LAK on r2SCAN geometries predicts that MgZnO2 (Pmc2₁) with Nb replacing 3.12% of the Mg atoms, a dopant density of 6.6×10²⁰ cm⁻³ (ordered alloy, periodic array of neutral dopants, at the undoped r2SCAN lattice, no spin-orbit coupling) (remark: not checked against measurements) has a ΔE_VBM (doped − undoped, lowest sublevel, maj. spin) of -0.046 eV, a spectral weight of the lowest level of the split valence band edge (majority spin) of 29 %, a doping-induced shift of the second-lowest level of the split valence band edge (majority spin) of 0.012 eV and a VBM spectral weight in the second lowest of its split levels (majority spin) of 60 %.